formula & symmetry & system & functional & remark & result \\
\hline
amorphous Si$_3$N$_4$ with 4.3×10¹⁴ cm⁻² NH$_2$ and 4.3×10¹⁴ cm⁻² NH & - & reaction [C4H10O3Si]H* + RuO4 → [C4H10O3Si]ORuO2(OH)* at a full inhibitor layer of butyltrihydroxysilane (bound by Si(nBu)(OH)3 + NH2* → SiC4H11O3* + NH3; 3.4 per nm²), less one molecule per cell,, 1.16 nm² periodic slab, gas held at 10 Pa & transition-state theory on optB88-vdW//r2SCAN+rVV10 & not checked against measurements; its edge-sharing tetrahedra may be unusually reactive; one patch of a glass that a learned potential made; the reference layer relaxed to a lower form; the slab has a lower form; with estimated vibrations & Arrhenius activation energy of the reaction from the adsorbed state at 250 °C 1.23 eV; log10[k(250 °C)/s⁻¹] for the adsorbed precursor state reacting 0.8; log10 of the rate constant of the reverse reaction in s⁻¹ at 250 °C 0.3; log10 of the reactive sticking coefficient at 250 °C -7.0 \\
θ-Al2O3 & C2/m & Si on Al's site next to interstitial H, in its lowest form at each charge & r2SCAN meta-GGA & the pair may not be bound; not checked against measurements & minimum principal component of the elastic dipole tensor, charge state +2, Fermi level at the valence band maximum (positive for expansion) -4.1 eV; middle of the three eigenvalues of the elastic dipole P, charge state q = +2, Fermi level pinned at the VBM, P > 0 for expansion 2.2 eV; largest principal value of the elastic dipole tensor in charge state +2 with the Fermi level at the VBM (positive for lattice expansion) 5.8 eV \\
Ga on In's site with added H near the interface of amorphous HfO2 on amorphous In2O3 & - & 3.1 Å into the amorphous In2O3 from interface 1 & HISS & one site in one model; a metastable level in HSE06; the same calculation in HSE06 missed its lab check & (+2/+1) charge transition level above the VBM of amorphous In$_2$O$_3$ 1.28 eV \\
gaseous SiCl3(O2CH)⁻ & - & doublet, anion of: trichloro(formato)silane & ωB97X-D3(BJ) & - & min ∠Cl-Si-O 84 deg; maximum bond angle θ(Cl-Si-O) 108 deg; O–Si–O valence angle 16 deg \\